First-principles data

formula  symmetry  functional  mean bond length between the K site and its 14 nearest neighbours [angstrom]
ordered Cs<sub>0.2</sub>K<sub>0.8</sub>  C2/m, No. 12  DFT-LDA  4.787